Calculations on Hf2N2S (P63/mmc, hexagonal) with r2SCAN meta-GGA yield a calculated minimum vertical gap between the valence and conduction bands of 2.34 eV.
With r2SCAN meta-GGA, we obtain for gallium oxide chloride (GaOCl) (Pca21, orthorhombic) a volume per atom of 20.5 Å3/atom.
Calculations on Ba7Cu4S4 (P-3m1) with GGA-PBE yield a volume per atom of 32.4 Å3/atom.
With GGA-PBE, we obtain for a (110)-oriented surface of B2 TiTc a work function Φ of 4.48 eV.